* single-layer InSe in contact with Pd(100): r2SCAN+rVV10 with HSE06 band edges (remark: this method failed a lab check: a barrier's change between two contacts, against spectra) electron barrier height 0.627 eV, hole barrier height 1.78 eV
* cubic Ag(110)/cubic GaAs(110) interface: r2SCAN+rVV10 with HSE06 band edges (remark: this method failed a lab check: a barrier's change between two metals on one substrate) electron barrier height 0.777 eV, hole barrier height 0.529 eV [experiment: Ag on GaAs: Schottky barrier for electrons 0.88 eV (n-type), Schottky barrier for holes 0.63 eV (thick diode, I-V)]
* AlGeSe (space group R-3m): HSE calculated lowest direct bandgap 1.45 eV, calculated band gap in the presence of spin-orbit coupling 1.27 eV
* P63/mmc Ta2AlC(0001) on F-43m ZnS(110): r2SCAN+rVV10 with HSE06 band edges (remark: this method failed a lab check: a barrier's change between two metals on one substrate) electron barrier height 0.514 eV, hole barrier height 2.89 eV
* Pm-3m HoHg(110) on Pn-3m Cu2O(110): r2SCAN+rVV10 (remark: this method failed a lab check: work of separation) ideal work of separation (W_sep) 3.51 J m-2
* Fm-3m NiSi2(110) on Cmcm YSi(010), fit 2: r2SCAN+rVV10 ideal work of separation (W_sep) 2.22 J m-2, d_min (film–substrate) 2.67 Å, contact potential 2.29 eV
* cubic Ag(100)/tetragonal La₂O₂Te(101) junction, fit 3: r2SCAN+rVV10 (remark: this method failed a lab check: work of separation) ideal work of separation (W_sep) 0.668 J m-2
* hexagonal Ta₂GaC(0001)/cubic CdTe(110) junction: r2SCAN+rVV10 d_min (film–substrate) 2.72 Å, interface dipole 1.10 eV